First-principles data

PBEsol with the coupling to phonons predicts that cubic V6TcSi (space group No. 200) has a Sommerfeld coefficient of 21.31 mJ/(mol K²).
PBEsol with the coupling to phonons predicts that CsCl-type LuMg has a Sommerfeld coefficient of 7.71 mJ/(mol K²).
PBEsol with the coupling to phonons gives orthorhombic ZrWRe (space group No. 74) a Sommerfeld coefficient of 6.54 mJ/(mol K²).
PBEsol with the coupling to phonons gives Ba4PtGa2 (space group P-3m1) a Sommerfeld coefficient of 8.57 mJ/(mol K²).